La2TiFeO6 (P4/mmm), at 5 GPa | PBEsol (remark: doubtful) | net magnetization 0.1 μB/atom
Ta2VC3 (P-3m1), -2.4% uniaxial strain along [0001] | optB88-vdW | theoretical energy gap 0.0 eV
HfV4C3 (P63/mmc), at 5 GPa | r²SCAN | volume strain ε_V -2.141 %
RbKRhF6 (F-43m), +0.75% uniaxial strain along [001] | PBEsol | density 3.813 g/cm³ | mean nearest-neighbour (NN) spacing 2.158 Å | min. Rb–1NN distance 2.970 Å | maximum first-shell Rb–neighbour separation r_max 2.983 Å
orthorhombic TiSO5 (Pnma) | r²SCAN | ΔH_f -2.2 eV/atom; vs measured: TiSO5 (phase not stated): formation enthalpy = -1637 kJ/mol (298 K)
monoclinic Bi2FeAlO6 (C2/m) | SevenNet-0 (machine-learned potential) | lowest optical-branch frequency at the BZ center (negative for an imaginary mode) -195.3 cm⁻¹
monoclinic ordered MoSe0.5Te1.5 (Pm) | rev-vdW-DF2 | near-Fermi-level density of states (DOS, window half-width ≈ 0.4 eV) 0.359 states/eV per atom
GaTe (gallium telluride), nanosheet, both in-plane lattice constants changed by +1% | PBE | ionization potential 5.0 eV